Simulation summary

Within r2SCAN ΔSCF, As on Si's site next to interstitial Cl in diamond cubic Si (space group Fd-3m) (charge 0, atom: As with 6 Si at 2.37 to 2.94 Å and 1 Cl at 2.70 Å, part of the defect) (remark: such values missed their lab check; one k-point can split like atoms by about 0.3 eV) is found to have an As 3d core-level binding energy shift relative to substitutional As on the Si site in charge state +1 of -1.44 eV, an initial-state contribution to the As 3d core-level shift relative to substitutional As on the Si site in charge state +1 of -1.23 eV and a final-state relaxation contribution to the As 3d BE shift (reference: As on the Si sublattice at charge +1) of -0.21 eV. Within r2SCAN+rVV10, the polar Pca2₁ phase of ZrO₂ with 12.5 cat.% Bi and compensating vacancies on 3.12% of O sites (zero stress, single Zr₂₈Bi₄O₆₂ SQS, single domain, axis 1 ∥ long axis, axis 3 ∥ P (fluorite reference)) (remark: not checked against measurements) is found to have an elastic stiffness C11 of 281 GPa, an elastic stiffness C22 of 312 GPa, an elastic stiffness C33 of 314 GPa, an elastic stiffness C23 of 108 GPa, an elastic stiffness C13 of 89 GPa and an elastic stiffness C12 of 114 GPa. Within r2SCAN+rVV10, one CH4 molecule in organosilicate glass (SiCOH) with two methyl groups to three Si (modelled as Si27C18O45H54) (at one cell's lowest site, centred 2.68 Å from the nearest atom of the undisturbed glass, closest contact H to H 2.36 Å, at rest) (remark: the glass is a bond-switching model) is found to have a net molecular charge (Bader) of 0.00 e, a max. bond length (molecule) of 1.092 Å, a max. glass-atom displacement of 0.21 Å and an energy cost of deforming the glass of 0.02 eV. An In atom (neighbours O at 2.01, 2.07, 2.14, 2.16 and 2.36 Å; nearest metal Ga at 3.29 Å; 4.99 Å from the defect) at an O vacancy (charge +1; the missing O was bonded to 1 In and 2 Ga; nearest metals Ga at 1.9 Å, In at 2.2 Å, Ga at 2.6 Å, Zn at 3.2 Å and Zn at 3.3 Å) in amorphous InGaZnO₄ with a low mass density of 4.75 g cm⁻³ was studied in HSE06 on r2SCAN geometries (remark: a learned potential made the glass; this form is never the stable one in HSE06), where its s-orbital spin population in the atom's PAW sphere equals 0.006 electrons, its p spin population ρp inside the atom's PAW sphere equals 0.003 electrons and its d-orbital spin population in the atom's PAW sphere equals 0.001 electrons. an O vacancy in amorphous In-Ga oxide (In:Ga = 2:1) (180-atom sample no. 7, Fermi level at the conduction band minimum, against ½O2) was studied in HISS (remark: a learned potential made the glass; not checked against measurements), where its formation energy of the most favorable site in the +2 charge state equals 2.15 eV and its formation energy of the most favorable site in the 0 charge state equals 2.84 eV. Within PBEsol ΔSCF on r2SCAN+rVV10 geometries, a Cl atom (in Cl3MoO; bonded to Mo, and to 2 Co of the surface) of the adsorbed product of the step MoOCl4 → MoOCl3* + Cl* on bare Co(0001) surface (1.19 nm⁻² coverage) (remark: not checked against measurements; the product may have lower forms) is found to have a Cl 2p3/2 core-electron binding energy shift (ΔCEBE) relative to Cl bound to Mo in an isolated MoOCl₄ molecule once the adsorbate-free substrate's work function is added of -2.06 eV. Within B2GP-PLYP-D3(BJ)//ωB97X-D3(BJ), the gas-phase dissociation RhCp(PH3) → Rh(PH3) + Cp (remark: not checked against measurements; a ground state's spin is unsure) is found to have a bond strength (BDE, 0 K) of 2.92 eV. Within r2SCAN+rVV10, adsorbed Cl atom (Cl_ad) on free-standing monolayer 1T-ZrSe₂ is found to have a favored charge state with the Fermi energy at the gap centre of -1 e. Randomly placed Ru atoms on Cu sites in Cu (space group Fm-3m) (2.9 per 100 lattice sites) was studied in GGA-PBEsol, where its electronic density of states at the Fermi energy, N(EF) equals 0.33 states/(eV atom). Within r2SCAN + T-matrix and Boltzmann transport, the point defect Hf_B in cubic BAs (charge state +1, off-center Hf, free-carrier scattering neglected, defect concentration 1×10²⁰ cm⁻³) (remark: this method missed its lab check on dopants that give free carriers) is found to have a κ_lat at 300 K with the defects modeled as pure mass disorder of 121 W/(m·K) and a lattice thermal conductivity κL at 300 K including only the force-constant perturbation of the defect of 113 W/(m·K). the elementary step Co(PF₃)₄* → Co(PF₃)₃* + PF₃* on CoSi(100) with mixed Co/Si termination was studied in RPBE//rev-vdW-DF2 (remark: the path may rise further; only an estimate, as no saddle converged), where its activation energy (Ea) relative to the adsorbed reactant state equals 0.64 eV. Within PBEsol on rescaled r2SCAN geometries, cleavage through a sheet of Li on Rh sites in the (111) plane of Rh (space group Fm-3m) (4.0 Li per nm² or 1 per 4 primitive cells of the plane, neutral cell, cut between atomic planes 2.19 Å apart) (remark: not checked against measurements; may be of another magnetic state) is found to have a rigid ΔW_sep per Li atom (doped minus pure crystal) of -0.37 eV, a peak cohesive stress in unrelaxed cleavage, approximated by the stress at r2SCAN's peak-stress opening of 34.4 GPa and a relative change in cohesive strength vs. the pure crystal (estimated at the r2SCAN peak-stress separation) of -9.1 %. A Si dangling bond (backed by three Si, a model of the Pb1 centre) with added O near the interface of interface between Si₄O₅N₂ and Si(001) (depth in Si = 1.1 Å, relative to interface 2) was studied in HSE (remark: one site in one model; the passivant also bonds to other atoms), where its net spin moment of the cell at charge -1 equals 0.00 Bohr magnetons, its distance from the O atom to its nearest bonded neighbor, Si, in the -1 charge state equals 1.592 Å and its IAO charge of the O atom, charge state -1 equals -0.91 e. an N vacancy with added F near the interface of SiO2 on the polar faces of GaN (depth 1.3 Å in the GaN, Ga-polar (0001) face against SiO₂, interface 1) was studied in HSE (remark: one site in one model; its depth differs with its charge; this method missed its lab check), where its isotropic Ga-69 hyperfine coupling constant of the atom with the largest spin density, charge state +1 equals 4509.2 MHz. Within rev-vdW-DF2, O in place of one Nb atom 0.7 Å below the Si-terminated NbSi2(10-12) surface (O relaxes off the site) (remark: this method missed its lab check on pure metals; a host atom moved far off its site; metastable, as the impurity lies lower away from the site) is found to have an O-for-Nb substitutional energy with μ(O) = E(H₂O, gas) − E(H₂, gas) and μ(Nb) = E(solid Nb) per atom of 1.78 eV and an E_segr from a like site at 4.1 Å depth to this site (negative if exothermic) of -2.23 eV. Within CCSD(T)//ωB97X-D3(BJ), the dissociation of SiFI₃ into SiFI₂ and I in the gas phase (remark: not checked against measurements) is found to have a bond strength (BDE, 0 K) of 2.94 eV.